First-principles data

1. Mg2NiIn2 (Ibam): DFT (r2SCAN) magnesium electric field gradient (V_zz) -1.52 ×10²¹ V/m², Mg quadrupolar asymmetry parameter η_Q 0.91, magnitude of e²qQ/h at the Mg site 7.30 MHz, highest ν_NQR(Mg) 1.96 MHz, nickel electric field gradient (V_zz) 1.78 ×10²¹ V/m², Ni quadrupolar asymmetry parameter η_Q 0.09
2. Ti5Ta5Mo2 (C2/m): DFT (r2SCAN) elastic constant C46 3.9 GPa
3. Ti₂Fe₃Ge (P6₃/mmc): DFT (r2SCAN) average interband ε₂ between 800 and 2500 nm 48
4. SrGa₂(SeO₃)₄ (P-1): DFT (r2SCAN) m_e* at 4° from the (100) plane normal 1.5 m_e, electron effective mass along a direction 7° from [011] 3.3 m_e, electron effective mass at 30° from the normal to the ac plane 48 m_e
5. ScPd3Ga2 (P63/mmc): DFT (r2SCAN) optical reflectivity R at 450 nm 44 %, optical reflectivity R at 550 nm 36 %, optical reflectivity R at 633 nm 51 %, optical reflectivity R at 650 nm 56 %
6. Y₃Os₄Si₁₂ (Cmce): DFT (r2SCAN) ΔH_f -0.59 eV/atom
7. YGaCl₄ (C2/c): r2SCAN+rVV10 atomic volume 28.5 Å^3/atom
8. CaAu₆Zn₆ (P6/mmm): DFT (r2SCAN) real part of the dielectric function at 633 nm -20, imaginary part of the relative permittivity at 633 nm 18
9. KBiGeO₄ (P2₁/m): DFT (r2SCAN) electron effective mass 1.00 m_e
10. EuOs₄Sb₁₂ (Im-3): r2SCAN+rVV10 G-modulus 56.3 GPa, E-modulus 144 GPa, Poisson's ratio σ 0.28, calculated density 9.69 g cm⁻³, modulus of hydrostatic compression 111 GPa, elastic anisotropy index Aᵁ 0.44
11. La6PtAs2Se3 (C2/m): r2SCAN+rVV10 total DOS at the Fermi energy calculated with SOC 0.58 per eV per atom
12. AgBIF₄ (C2/m): r2SCAN with spin–orbit coupling hole-band spin splitting 0.00 meV, k-linear spin-splitting coefficient of the valence band 0.00 eV Å, spin splitting of the conduction band 0.00 meV, spin-splitting parameter α of the conduction band 0.00 eV Å
13. Mg3ZrCo8 (R3m): DFT (r2SCAN) atomic volume 13.4 Å^3/atom
14. K₂Ba₂US₆ (C2/m): r2SCAN+rVV10 m*_h,b 1.3 m_e, hole effective mass at 6° from the a* axis 2.0 m_e, m* of holes at 6° from the c-axis 5.5 m_e
15. Ba₁₀Sb₄O₃ (I4/mmm): r2SCAN+rVV10 real part of the dielectric function at 633 nm 8.0, imaginary part of the relative permittivity at 633 nm 2.3
16. C₈H₁₂I₂Se (C2/c): r2SCAN+rVV10 C 2p electron count per atom (filled states) 3.2, H 1s electron count per atom (filled states) 0.7, occupied H 1s band centre relative to the VBM -5.58 eV, Se 4p electron count per atom (filled states) 4.0, occupied Se 4p band centre relative to the VBM -2.27 eV, I 5p electron count per atom (filled states) 5.1